insertion channel of the gas-phase SiF2 + Pt(CH3)2(CO)2 reaction leading to Pt(SiF2CH3)(CH3)(CO)2
functional: ωB97X-D3(BJ)
distance in the product between the formerly bonded Pt and C atoms: 3.57 Å
Pt-C Mayer BO (cleaved bond, product): 0.00
length of the newly formed Pt–Si bond in the product: 2.34 Å
Pt–Si Mayer bond order in the product (new bond): 0.84
length of the newly formed Si–C bond in the product: 1.85 Å
Si–C Mayer bond order in the product (new bond): 1.14

transition state of the gas-phase protolysis Pt(CH3)2(cod) + HBr → Pt(CH3)(cod)Br + CH4, singlet path; cod: 1,5-cyclooctadiene
functional: ωB97X-D3(BJ)
bond-breaking Pt···C distance: 2.19 Å
Mayer bond order of the breaking Pt–C bond: 0.60
bond-breaking H···Br distance: 1.78 Å
Mayer bond order of the breaking H–Br bond: 0.48
forming Pt–Br bond length: 3.23 Å
MBO(Pt···Br) for the bond being formed: 0.17